Simulation summary

Ti6VBi2 (P-62m, hexagonal) by DFT-r2SCAN → worst-axis resistivity scaling figure of merit ρ0 × λ 38.6 ×10⁻¹⁶ Ω m²
Mg2InBi (P21/m, monoclinic) by r²SCAN+rVV10 → worst-axis resistivity scaling figure of merit ρ0 × λ 31.1 ×10⁻¹⁶ Ω m²